DFT results

TaTi3S4Se4 in P3m1 was studied in rVV10, where its softest optical mode frequency at q = 0 (negative if unstable) equals 10.81 1/cm.
Within r2SCAN, RbIn4I5 in I4/m is found to have a calculated band gap of 2.0 eV.